DFT results

| crystal | space group | case | functional | remark | smallest-magnitude principal value of the ²⁷Al hyperfine tensor [MHz] | principal ²⁷Al hyperfine coupling of second-largest magnitude [MHz] | largest-magnitude principal value of the ²⁷Al hyperfine tensor [MHz] |
|---|---|---|---|---|---|---|---|
| AlN | - | calcium–calcium defect pair (Ca_Al–Ca_Al), charge -1, spin 1/2, about Cs symmetry, nucleus: Al with 4 N at 1.84 to 1.91 Å, 2.99 Å from the atom with the most spin | HSE06 hybrid DFT | the isotropic part lacks core polarization | 0.01 | 0.07 | 1.43 |
| α-Al₂O₃ | R-3c | molybdenum interstitial, charge +2, spin 1, about S6 symmetry, nucleus: Al with 6 O at 1.82 to 2.00 Å, 3.71 Å from the atom with the most spin, mean of 6 alike | HSE06 hybrid DFT | the isotropic part lacks core polarization | 2.85 | 2.88 | 4.58 |